Calculations on low-k OSG Si-C hydrolysis (aqueous, ethylenediamine-assisted, cluster model Si(OH)<sub>3</sub>-CH<sub>3</sub>) (3 further explicit waters, etchant at 1 mol/L, associative path) with LC-ωPBE-D3(BJ)/SMD//B3LYP-D4 (remark: this method missed its lab check; the change with temperature is unreliable) yield a log10 of the Eyring rate per bond in s⁻¹ (80 °C, 1 mol/L of etchant) of -13.3.
Calculations on the aqueous cleavage of the Hf-N bond of Hf(OH)3-NH2 (a cluster model of the oxidised surface of a nitride of Hf) by water (3 further explicit waters, in pure water, hydrolysis) with PBE0-D3(BJ)/SMD//B3LYP-D4 (remark: this method missed its lab check; the change with temperature is unreliable; the metal has fewer neighbors than in many solids, so may react far more easily than its film; the metal may hold too few waters; ωB97M-V's barriers on metals are below measured ones) yield a log10 of the Eyring rate per bond in s⁻¹ (80 °C, in pure water) of 5.4 and a log10 of the Eyring rate per bond in s⁻¹ (160 °C, in pure water) of 6.7.